Calculations on the (100) surface of barium indium antimonide BaInSb in Pnma, No. 62 (d_slab = 8.2 Å) with r2SCAN yield an average distance from each atom to its closest neighbor of 3.003 Å, a geometric slab thickness excluding atomic radii of 6.945 Å and a min. internuclear distance of 2.744 Å.
With r2SCAN, we obtain for the (100) surface of titanium molybdenum nitride TiMoN in P4/nmm, No. 129 (d_slab = 7.6 Å) an average distance from each atom to its closest neighbor of 2.032 Å, a geometric slab thickness excluding atomic radii of 6.069 Å and a min. internuclear distance of 1.922 Å.
Calculations on the (11-20) surface of La-Rh-Co compound La6RhCo2 in P-31m, No. 162 (d_slab = 13.9 Å) with r2SCAN yield an average distance from each atom to its closest neighbor of 2.636 Å, a geometric slab thickness excluding atomic radii of 12.40 Å and a min. internuclear distance of 2.290 Å.
Calculations on the (10-11) surface of W-Ni compound W7Ni6 in R-3m, No. 166 (d_slab = 12.2 Å) with r2SCAN yield an average distance from each atom to its closest neighbor of 2.467 Å, a geometric slab thickness excluding atomic radii of 11.58 Å and a min. internuclear distance of 2.286 Å.
With r2SCAN, we obtain for a (110)-oriented HgGeSb2 surface in I-42d, No. 122 (d_slab = 4.5 Å) an average distance from each atom to its closest neighbor of 2.605 Å, a geometric slab thickness excluding atomic radii of 3.531 Å and a min. internuclear distance of 2.535 Å.
With r2SCAN, we obtain for the (110) surface of Ta-W compound TaW in Fd-3m, No. 227 (d_slab = 9.1 Å) an average distance from each atom to its closest neighbor of 2.715 Å, a geometric slab thickness excluding atomic radii of 6.882 Å and a min. internuclear distance of 2.687 Å.
Calculations on the (001) surface of Zr-Pt-Ga compound ZrPtGa2 in Pnma, No. 62 (d_slab = 4.9 Å) with r2SCAN yield an average distance from each atom to its closest neighbor of 2.577 Å, a geometric slab thickness excluding atomic radii of 3.499 Å and a min. internuclear distance of 2.520 Å.
With r2SCAN, we obtain for a (11-20)-oriented CsPo surface in P6_3/mmc, No. 194 (d_slab = 12.4 Å) an average distance from each atom to its closest neighbor of 3.546 Å, a geometric slab thickness excluding atomic radii of 9.318 Å and a min. internuclear distance of 3.223 Å.
With HSE06, we obtain for a (11-20)-oriented HgIn4P4S surface in R3m, No. 160 (d_slab = 8.3 Å) an average distance from each atom to its closest neighbor of 2.490 Å, a geometric slab thickness excluding atomic radii of 6.826 Å and a min. internuclear distance of 2.419 Å.
Calculations on the (100) surface of yttrium cobalt silicide YCo2Si2 in I4/mmm, No. 139 (d_slab = 3.8 Å) with r2SCAN yield an average distance from each atom to its closest neighbor of 2.337 Å, a geometric slab thickness excluding atomic radii of 2.420 Å and a min. internuclear distance of 2.253 Å.
Calculations on a sheet of La2SeSTe4 in Amm2 (2 layers) with r2SCAN+D3(BJ) yield an average distance from each atom to its closest neighbor of 2.995 Å, a thickness d from the bottommost to the topmost atom of 21.68 Å and an average spacing between adjacent layers of 12.71 Å.
Calculations on a 2D sheet of ThOI2 in R3m, No. 160 (2L) with r2SCAN+D3(BJ) yield an average distance from each atom to its closest neighbor of 2.827 Å, a thickness d from the bottommost to the topmost atom of 12.97 Å and an average spacing between adjacent layers of 8.222 Å.